DFT results

We ran WC on cubic inverse perovskite Ca3GeO (remark: doubtful: it includes the strain energy of another functional's geometry) and found that its E_form is -1.63 eV atom⁻¹.